Calculated properties

| Formula | Symmetry | System | Method | DOS within ~0.4 eV of EF [states/eV per atom] |
|---|---|---|---|---|
| Ca2Pt7CuP3 | I-4m2 | neutral H at an interstitial site, 26-site supercell | SOGGA | 0.446 |
| MoSi | P4/nmm | - | HISS | 0.255 |